Calculated properties

DD-PBE0 on HSE06 geometries predicts that a vanadium atom occupying a Si lattice site in sinoite (Si<sub>2</sub>N<sub>2</sub>O) (charge 0, spin 1/2, about C1 symmetry, nucleus: V with 1 O at 1.75 Å and 3 N at 1.84 to 1.85 Å, part of the defect and with the most spin) (remark: not checked against measurements) has an eQV_zz/h (⁵¹V) of -6.94 MHz.